* Cu₂Sn (space group P4/nmm), (001)-oriented surface: r²SCAN surface energy 0.74 J/m²
* Ba₃Hf₂O₇ (space group I4/mmm): HSE06 with spin-orbit coupling where it matters, over all directions electron effective mass m* 0.62 m_e
* Al₃Cu₂Pr₃ (space group Cmcm): r²SCAN formation energy from the elements -0.37 eV per atom
* AgMg₃O₄ (space group Pm-3m): r²SCAN volume 10.2 Å^3/atom
* Cu₃SbSe₄ (space group I-42m), (102)-oriented surface: RPBE RPBE adsorption energy of O 1.98 eV, OH adsorption energy (RPBE) 0.69 eV, relative adsorption energy Ead(O) − Ead(OH) at the RPBE level 1.29 eV
* Mo₂NbTi₂ (space group R-3m), (10-11)-oriented surface: r²SCAN surface energy 2.62 J/m²
* As₂MgZn₂ (space group P-3m1): r2SCAN+rVV10 mass density 5.41 g cm⁻³, ΔE vs. competing phases -28 meV per atom, E_coh per atom 2.69 eV per atom
* Au₃GeMg₄ (space group P4/mmm), neutral magnesium vacancy (V_Mg), Mg-rich: r²SCAN E_f 1.08 eV
* PtTl (space group P6/mmm): RPBE (remark: on (0001)) E_pzc from RPBE -1.26 V, electrochemical double layer capacitance per unit area at the RPBE level 19.5 μF/cm²
* Rh₂SrTa (space group P4/mmm), (001)-oriented surface: r²SCAN WF 2.10 eV
* Ag16Sn7WTe8S16 (space group Fmm2), (010) surface: r2SCAN+rVV10 surface energy 0.39 J/m²
* double perovskite lanthanum magnesium titanate, neutral lanthanum vacancy (V_La): r²SCAN net magnetic moment of the vacancy supercell relative to the pristine supercell 1 μ_B
* GeO₈Sn₆ (space group F-43m), (110)-oriented surface: band alignment in G0W0 (on r2SCAN's bands) quasiparticle ionisation energy (IE) from G_0W_0 6.11 eV, electron affinity from one-shot GW 3.27 eV, hole barrier height Φh from rutile-phase TiO₂ (G0W0) -2.07 eV, minimum band offset relative to rutile TiO₂ (G0W0) -2.07 eV, G₀W₀ CBM of the lowest-energy facet referenced to the CBM of rutile TiO₂ 1.51 eV
* O₆SnSrTe (space group P312): r²SCAN volume 14.6 Å^3/atom
* Ba₄Ga₃Si (space group Pmm2): r²SCAN formation energy from the elements -0.47 eV per atom
* Ag₂Lu (space group I4/mmm), (112)-oriented surface: r²SCAN surface energy 1.27 J/m²
* CoNi₃Si₄ (space group P2₁/m), (001)-oriented surface, no spin: RPBE WF 4.43 eV
* HfN₆Ti₅ (space group C2/m): r²SCAN formation energy from the elements -1.92 eV per atom
* Y2Zn7Al (space group P-4m2), (112) surface: r²SCAN (remark: on (112), next to Y and Zn) final-state energy for NH₃ dissociation onto adjacent sites (r2SCAN) -1.51 eV
* lithium metavanadate (space group R-3): r²SCAN formation energy from the elements -2.52 eV per atom
* ClMgO₂Sb (space group P2₁/m): r²SCAN volume 16.4 Å^3/atom
* bismuth metasilicate (space group Cmc2₁): DD-RSH-CAM with spin-orbit coupling calculated energy gap 4.65 eV
* O₁₂Y₄Zr₃ (space group P-1): HSE calculated smallest direct gap 5.96 eV
* CN₃Ti₄ (space group R-3m): r²SCAN magnetic moment 0.00 μB per atom
* GeO₅SnSr (space group P-1): r2SCAN+rVV10 shear modulus G 49 GPa, elastic modulus 127 GPa
* Cu₄SeTe₅ (space group Pmmn), (100)-oriented surface: r²SCAN WF 5.06 eV
* Bi₃O₆Sc (space group Iba2): r²SCAN magnetic moment 0.00 μB per atom
* Li4Cu3Ni3Te2O16 (space group C2), neutral O vacancy: r²SCAN net magnetic moment of the vacancy supercell relative to the pristine supercell 2 μ_B
* N₃SrW (space group C2/c): r2SCAN+rVV10 magnetic moment 0.00 μB per atom
* BBaF₅ (space group Pmn2₁): r²SCAN magnetic moment 0.00 μB per atom
* Hf₃N₄Sc (space group Pm-3m), boron at an interstitial site (Bᵢ): r²SCAN B-induced change in net cell magnetic moment (one atom added) 0.00 μ_B
* FeNiO₁₂V₄ (space group C2): r2SCAN+U mass density 3.52 g cm⁻³, ΔE vs. competing phases 16 meV per atom